Simulation summary

Sr<sub>6</sub>Sn<sub>2</sub>N (strontium tin nitride) (Fm-3m, #225), (211)-oriented surface; DFT-r2SCAN; surface energy σ: 0.7 J/m²
CdAlSiAs<sub>3</sub> (P2<sub>1</sub>, #4), (102)-oriented surface; DFT-r2SCAN; surface energy σ: 0.6 J/m²
ZnSiO3 (Pbca); DFT-r2SCAN; ρ: 4.24 g/cm³; formation energy ΔE<sub>cp</sub> relative to the most competing phases: 29 meV atom⁻¹; cohesive energy of the solid: 5.39 eV atom⁻¹ [lab value: ZnSiO3 (ilmenite, R-3): density 5.253 g/cm³ (X-ray density, powder X-ray diffraction)]
Th-Sc-Ru compound ThScRu<sub>4</sub> (F-43m, #216); DFT-r2SCAN; modulus of rigidity (G): 27 GPa; Young's modulus (Y): 77 GPa
Be<sub>4</sub>VS<sub>5</sub> (beryllium vanadium sulfide) (P3m1, #156); DFT-HSE06; computed band gap E<sub>g</sub>: 2.4 eV
Co2Si-type Ni<sub>2</sub>Ge, (210)-oriented surface, no spin; DFT-r2SCAN; work function φ: 4.9 eV
ScAsS (P3m1, #156); linear response in PBEsol; EPC constant λ: 0.45
Ti<sub>3</sub>SnO (titanium tin oxide) (Cmcm, #63); Ziman's formula (on r2SCAN's electron-phonon coupling, with PBEsol's spin-orbit correction); temperature coefficient of the phonon-limited resistivity at 300 K: 0.377 % per K
Mg<sub>2</sub>TiCl<sub>6</sub> (magnesium titanium chloride) (Pnnm, #58); r2SCAN+U+rVV10; computed band gap E<sub>g</sub>: 2.3 eV
LiZnGaAs<sub>2</sub> (lithium zinc gallium arsenide) (P-4m2, #115); DFT-r2SCAN; modulus of rigidity (G): 47 GPa; Young's modulus (Y): 113 GPa
Zr<sub>7</sub>Al<sub>4</sub>C<sub>10</sub> (zirconium aluminum carbide) (P-3m1, #164), spin-orbit: if heavy; phonons alone in r2SCAN, at 300 K; phonon contribution to the electrical resistivity at 300 K: 34.84 μΩ-cm; r2SCAN electron mean free path at 300 K, including any spin-orbit correction: 13.7 nm
Ti2Ge3Si (Pmma); r2SCAN, from the optical spectrum; free-carrier plasma energy: 2.97 eV